First-principles data

NiSnO3 (R-3), -2.25% uniaxial strain along [11-20] by PET-OMat-S (machine-learned potential) → lowest Γ-point phonon frequency excluding acoustic modes (imaginary reported as negative) 138.2 cm⁻¹
Ga5P3As2 (C2) by MACE-MPA-0 (machine-learned potential) → formation enthalpy -0.41 eV/atom
I1 Na1 O6 Sr2 (R-3, #148) by DFT-PBEsol → formation enthalpy -1.95 eV/atom
Zn3CdS4 (zinc cadmium sulfide) (P-43m, #215) by DFT-r2SCAN → average high-frequency dielectric constant 5.468, isotropically averaged refractive index n(λ → ∞) 2.338, refractive index difference ne − no 0.000
omega-phase Nb by PET-OMat-S (machine-learned potential) → highest zone-center phonon frequency of the computed cell 244.9 cm⁻¹
Ca-Mg-Zn-Al compound CaMgZn2Al (I-4m2, #119) by PET-MAD-S 1.6 (machine-learned potential) → lowest Γ-point phonon frequency excluding acoustic modes (imaginary reported as negative) 109.4 cm⁻¹
MnFe2Al3 (P4/mmm), at 4 GPa by PBEsol+SOC → net spin moment 0.52 μB/atom
As3 Cd1 Ge1 In2 Sb1 (Cm, #8), -0.75% uniaxial deformation along [010] by DFT-PBEsol (remark: without LO-TO splitting) → highest Γ-point phonon frequency 248 cm⁻¹